We ran LDA on YGa₃ (Pm-3m) and found that its cell volume per atom is 18.1 Å³ per atom. We ran GGA-PBE on a free-standing 2D crystal of boron antimonide (BSb) and found that its theoretical direct gap Eg,dir is 0.323 eV. We ran GGA-PBEsol on BaSrHf₂O₆ (P4/mmm) ((110) biaxial strain, ε = -1.6%) and found that its cell volume per atom is 13.7 Å³ per atom. When BaCrO₂ (P4/mmm) ((001) biaxial strain, ε = -3%) is calculated with PBE+U, the maximum site-projected spin moment is 3.342 μ_B. When Hf3ZrO8 (P4/mmm) is calculated with HSEsol, the theoretical energy gap is 4.98 eV. We ran revPBE on YScAl2N4 (P2/m) and found that its electron effective mass is 0.34 m_e. When CrTaN₂ (R-3m) is calculated with r²SCAN, the net magnetic moment μ is 0.48 μ_B/atom. We ran MACE-MPA-0 (machine-learned potential) on Fe₂Pt₃PdNi₂ (Pmm2) and found that its cell volume per atom is 13.8 Å³ per atom. We ran LAK on NbSiC₂ (R3m) and found that its DOS near EF (about ±0.2 eV) is 0.432 states/eV per atom and its Fermi velocity averaged over the Fermi surface is 3.460 10⁵ m/s. When TiMoN2 (P3m1) is calculated with GGA-PBEsol (remark: doubtful: it includes the strain energy of another functional's geometry), the E_form is -0.93 eV per atom. We ran GGA-PBE on TiMo (Cmmm) ((001) biaxial strain, ε = +1%) and found that its theoretical energy gap is 0.00 eV. We ran GGA-PBE on LiAlS2 (P3m1) (on the lattice of LiGaS2) and found that its mean NN distance is 2.276 Å and its Al-site bond distance averaged over the first neighbor shell is 2.322 Å. We ran PET-OMat-S (machine-learned potential) on Sc₃GaAl₂N₆ (P3m1) and found that its cell volume per atom is 12.8 Å³ per atom. When HfTa₂NbC₄ (I4/mmm) is calculated with PET-MAD-S 1.6 (machine-learned potential), the E_form is -0.83 eV per atom. When Ba₂SrHf₃O₉ (P4/mmm) is calculated with GGA-PBE, the E_form is -3.38 eV per atom. We ran GGA-PBE on TaTi₂NiSi₄ (Pm) and found that its cell volume per atom is 14.4 Å³ per atom. When TiO2-II (Pbcn) is calculated with GFN1-xTB (tight binding), the lowest ω_opt(Γ) (< 0 if imaginary) is 138.5 1/cm. When MgZn₂O₃ (P3m1) (ordered P3m1 structure with 17% unlike-atom pairs) is calculated with GGA-PBE, the E_form is -1.82 eV per atom. When CuGaI₄ (P2/m) is calculated with PBE+D3(BJ), the average of the 3 shortest interatomic distances from the I site is 2.817 Å. We ran GGA-PBEsol on TaVCo₄ (F-43m) and found that its cell volume per atom is 11.6 Å³ per atom. We ran r²SCAN on Al₂Sc₂InGa₂N₇ (Imm2) and found that its theoretical direct gap Eg,dir is 1.948 eV. We ran HSE on CdHgSe₂ (R3m) and found that its theoretical energy gap is 0.58 eV. We ran GGA-PBE on NbWO4 (Cmmm) (-1.5% uniaxial strain along [100]) and found that its DOS near EF (about ±0.2 eV) is 0.471 states/eV per atom. We ran PBE0 on K₂AgCl₃ (P-3m1) and found that its theoretical energy gap is 4.64 eV. When WSeTe (P3m1) ((0001) biaxial strain, ε = -3.6%) is calculated with rev-vdW-DF2, the cell volume per atom is 21.8 Å³ per atom. When In3GaSb4 (P-43m) is calculated with LDA (remark: doubtful; without LO-TO splitting), the top zone-centre optical mode is 193 1/cm. When ZnCdO₂ (P4/mmm) ((100) biaxial strain, ε = +1.2%) is calculated with r²SCAN, the cell volume per atom is 11.7 Å³ per atom. We ran SevenNet-l3i5 (machine-learned potential) on GeSiN2O (Cc) and found that its cell volume per atom is 13.1 Å³ per atom. We ran GGA-PBE on Li₅CdAg₆Sn₄ (Fmm2) (uniaxially strained by -1% along [001]) and found that its DOS near EF (about ±0.4 eV) is 0.276 states/eV per atom, its strain energy per atom is 0.361 meV atom⁻¹ and its uniaxial tensile stress (negative in compression) is -0.567 GPa. When B11 ZrAg ((100) biaxial strain, ε = -1.5%) is calculated with r²SCAN, the lattice parameter c is 6.503 Å, the crystal density is 8.366 g/cm3, the mean NN distance is 2.900 Å, the minimum distance from Zr to its nearest neighbors is 2.926 Å, the longest Zr–X distance (X = first-shell neighbor) is 3.544 Å and the strain component in the direction normal to (100) is 1.819 %. Experimentally, unstrained ZrAg (B11, P4/nmm) has a = 3.471, c = 6.603 Å. When Hf₂ZrSSe₅ (P3m1) ((0001) biaxial strain, ε∥ = +1.5%, ε⊥ = 0) is calculated with PBE+D3(BJ), the mean NN distance is 2.656 Å, the minimum distance from Se to its nearest neighbors is 2.677 Å and the longest Se–X distance (X = first-shell neighbor) is 2.709 Å. When AsGaN₂ (P3m1) is calculated with MACE-MPA-0 (machine-learned potential), the cell volume per atom is 15.6 Å³ per atom.